First-principles data

chlorine-covered germanium (110) surface, reaction H2(g) + Cl* → H* + HCl(g) (exchange with a surface group; the two bonds swap partners) at a surface Ge atom, slab model with a 1.36 nm² lateral cell; r2SCAN+rVV10 (remark: includes the strain of a crowded layer); length of the newly formed H-Ge bond in the product: 1.52 Å
Cl-terminated Si₀.₅Ge₀.₅(100)-(2×1) (one Cl per dimer atom), reaction Cl* + SiHCl3 → H* + SiCl4, 1.22 nm² of surface per supercell; r2SCAN+rVV10 (remark: one random arrangement of the alloy); H–Ge bond length of the newly formed bond in the product: 1.53 Å